[a collision-limit estimate on r²SCAN-D4//PBE0-D3(BJ)] gas-phase reaction AlHBr2 → AlHBr + Br (remark: not checked against measurements): log10 of an upper bound on the high-pressure rate constant in s⁻¹ (200 °C) = -28.9, log10 of an upper bound on the high-pressure rate constant in s⁻¹ (300 °C) = -20.9, log10 of an upper bound on the high-pressure rate constant in s⁻¹ (400 °C) = -15.4
[a collision-limit estimate on ωB97M-V//PBE0-D3(BJ)] the gas-phase reaction Zr(hmds)(OMe)3 → Zr(OMe)3 + hmds, hmds: bis(trimethylsilyl)amido (remark: not checked against measurements): log10 of an upper bound on the high-pressure rate constant in s⁻¹ (200 °C) = -28.2, log10 of an upper bound on the high-pressure rate constant in s⁻¹ (300 °C) = -19.5, log10 of an upper bound on the high-pressure rate constant in s⁻¹ (400 °C) = -13.4
[a collision-limit estimate on PBE0-D3(BJ)] gas-phase reaction AlMe2(NH2) → AlMe2 + NH2 (remark: not checked against measurements): log10 of an upper bound on the high-pressure rate constant in s⁻¹ (200 °C) = -29.9, log10 of an upper bound on the high-pressure rate constant in s⁻¹ (300 °C) = -21.5, log10 of an upper bound on the high-pressure rate constant in s⁻¹ (400 °C) = -15.6
[a collision-limit estimate on ωB97M-V//PBE0-D3(BJ)] gas-phase reaction Si(nPr)F3 → SiF3 + nPr (remark: not checked against measurements): log10 of an upper bound on the high-pressure rate constant in s⁻¹ (200 °C) = -26.2, log10 of an upper bound on the high-pressure rate constant in s⁻¹ (300 °C) = -18.1, log10 of an upper bound on the high-pressure rate constant in s⁻¹ (400 °C) = -12.5
[a collision-limit estimate on ωB97M-V//PBE0-D3(BJ)] gas-phase reaction Cr(C2Me2)(CO)5 → Cr(C2Me2)(CO)4 + CO, C2Me2: 2-butyne (remark: not checked against measurements): log10 of an upper bound on the high-pressure rate constant in s⁻¹ (200 °C) = 11.3, log10 of an upper bound on the high-pressure rate constant in s⁻¹ (300 °C) = 12.3, log10 of an upper bound on the high-pressure rate constant in s⁻¹ (400 °C) = 13.1
[a collision-limit estimate on ωB97M(2)//PBE0-D3(BJ)] gas-phase reaction GeMe → Ge + Me (remark: not checked against measurements): log10 of an upper bound on the high-pressure rate constant in s⁻¹ (200 °C) = -12.3, log10 of an upper bound on the high-pressure rate constant in s⁻¹ (300 °C) = -7.4, log10 of an upper bound on the high-pressure rate constant in s⁻¹ (400 °C) = -3.9
[a collision-limit estimate on ωB97M(2)//PBE0-D3(BJ)] gas-phase reaction WCl5(NMe2) → WCl4(NMe2) + Cl (remark: not checked against measurements): log10 of an upper bound on the high-pressure rate constant in s⁻¹ (200 °C) = -7.3, log10 of an upper bound on the high-pressure rate constant in s⁻¹ (300 °C) = -3.0, log10 of an upper bound on the high-pressure rate constant in s⁻¹ (400 °C) = 0.0
[a collision-limit estimate on ωB97M-V//PBE0-D3(BJ)] the gas-phase reaction Cu(hfac)(py) → Cu(hfac) + pyridine, hfac: hexafluoroacetylacetonato, py: pyridine (remark: not checked against measurements): log10 of an upper bound on the high-pressure rate constant in s⁻¹ (200 °C) = 2.1, log10 of an upper bound on the high-pressure rate constant in s⁻¹ (300 °C) = 5.0, log10 of an upper bound on the high-pressure rate constant in s⁻¹ (400 °C) = 7.0
[a collision-limit estimate on CCSD(T)//PBE0-D3(BJ)] gas-phase reaction SiCl3(NiPr2) → SiCl3 + NiPr2 (remark: not checked against measurements): log10 of an upper bound on the high-pressure rate constant in s⁻¹ (200 °C) = -24.1, log10 of an upper bound on the high-pressure rate constant in s⁻¹ (300 °C) = -16.3, log10 of an upper bound on the high-pressure rate constant in s⁻¹ (400 °C) = -10.9
[a collision-limit estimate on ωB97M-V//PBE0-D3(BJ)] the gas-phase reaction TaCl(OiPr)4 → TaCl(OiPr)3 + OiPr (remark: not checked against measurements): log10 of an upper bound on the high-pressure rate constant in s⁻¹ (200 °C) = -27.9, log10 of an upper bound on the high-pressure rate constant in s⁻¹ (300 °C) = -19.4, log10 of an upper bound on the high-pressure rate constant in s⁻¹ (400 °C) = -13.5
[a collision-limit estimate on r²SCAN-D4//PBE0-D3(BJ)] gas-phase reaction Ga(CF3)Cl2 → GaCl2 + CF3 (remark: not checked against measurements): log10 of an upper bound on the high-pressure rate constant in s⁻¹ (200 °C) = -9.7, log10 of an upper bound on the high-pressure rate constant in s⁻¹ (300 °C) = -4.8, log10 of an upper bound on the high-pressure rate constant in s⁻¹ (400 °C) = -1.4
[a collision-limit estimate on ωB97M(2)//PBE0-D3(BJ)] gas-phase reaction WF5(NH2) → WF5 + NH2 (remark: not checked against measurements): log10 of an upper bound on the high-pressure rate constant in s⁻¹ (200 °C) = -17.7, log10 of an upper bound on the high-pressure rate constant in s⁻¹ (300 °C) = -11.3, log10 of an upper bound on the high-pressure rate constant in s⁻¹ (400 °C) = -6.8
[a collision-limit estimate on ωB97M-V//PBE0-D3(BJ)] the gas-phase reaction Sn(iPr-fmd)2 → Sn(iPr-fmd) + iPr-fmd, iPr-fmd: N,N'-diisopropylformamidinato (remark: not checked against measurements): log10 of an upper bound on the high-pressure rate constant in s⁻¹ (200 °C) = -12.8, log10 of an upper bound on the high-pressure rate constant in s⁻¹ (300 °C) = -6.8, log10 of an upper bound on the high-pressure rate constant in s⁻¹ (400 °C) = -2.6
[a collision-limit estimate on CCSD(T)//PBE0-D3(BJ)] gas-phase reaction AlHI2 → AlHI + I (remark: not checked against measurements): log10 of an upper bound on the high-pressure rate constant in s⁻¹ (200 °C) = -20.7, log10 of an upper bound on the high-pressure rate constant in s⁻¹ (300 °C) = -14.2, log10 of an upper bound on the high-pressure rate constant in s⁻¹ (400 °C) = -9.6
[a collision-limit estimate on ωB97M-V//PBE0-D3(BJ)] the gas-phase reaction [PbF2]2 → 2 PbF2 (remark: not checked against measurements): log10 of an upper bound on the high-pressure rate constant in s⁻¹ (200 °C) = -1.4, log10 of an upper bound on the high-pressure rate constant in s⁻¹ (300 °C) = 2.0, log10 of an upper bound on the high-pressure rate constant in s⁻¹ (400 °C) = 4.4
[a collision-limit estimate on r²SCAN-D4//PBE0-D3(BJ)] gas-phase reaction AlMe2Cl(NHMe2) → AlMe2Cl + HNMe2 (remark: not checked against measurements): log10 of an upper bound on the high-pressure rate constant in s⁻¹ (200 °C) = 4.0, log10 of an upper bound on the high-pressure rate constant in s⁻¹ (300 °C) = 6.5, log10 of an upper bound on the high-pressure rate constant in s⁻¹ (400 °C) = 8.3